| formula | case | method | remark | Ru-Ru bond length (min) [Å] | longest Ru–Ru bond length [Å] | interatomic distance of the Ru-F bond (substrate to adsorbate) [Å] |
|---|---|---|---|---|---|---|
| 0.25 ML O(hcp)/Ru(0001)-(2×2) | surface Ru atom (bonded to 9 Ru, and to F of the adsorbate; 1.2 Å below the adsorbate-free surface's top heavy atom; one of 2 alike) beside intact adsorbed MoF6, coverage 0.99 per nm² | r²SCAN+rVV10 | partly dissociated, with a bond stretched by over 18% | 2.56 | 2.75 | 2.13 |